{"formula": "FeSbO4", "sg": "Pbcn, orthorhombic", "xc": "r2SCAN+U", "volume per atom [A^3/atom]": 11.1}
{"formula": "NbW3", "sg": "Pm-3n, cubic", "xc": "r2SCAN meta-GGA", "ΔHf [eV atom⁻¹]": 0.19}